{"compound": "cubic Cs2CdPbF6", "space_group": "Fm-3m, no. 225", "method": "PBEsol", "ν_VRH": 0.331, "polycrystalline longitudinal sound velocity [km s⁻¹]": 3.730, "transverse elastic wave velocity in the polycrystal [km s⁻¹]": 1.874, "elastic-constant Debye temperature T_D [K]": 230.9}
{"compound": "CuPt-ordered InGaP2", "space_group": "R3m", "system": "+3% biaxial strain in the (0001) plane", "method": "GFN1-xTB (tight binding)", "wavenumber of the lowest-lying optical phonon at the Brillouin zone centre (negative if imaginary) [cm-1]": 55.99}
{"compound": "monoclinic Fe3CoPt8", "space_group": "P2/m, no. 10", "method": "PET-OMat-S (machine-learned potential)", "remark": "not the ground state", "wavenumber of the lowest-lying optical phonon at the Brillouin zone centre (negative if imaginary) [cm-1]": 61.84}
{"compound": "Hg2SSe", "space_group": "P3m1", "system": "-1% biaxial strain in the (0001) plane", "method": "SevenNet-0 (machine-learned potential)", "ΔE vs. the undeformed cell [meV/atom]": 1.239, "⟨σ_∥⟩ (tension positive) [GPa]": -0.690}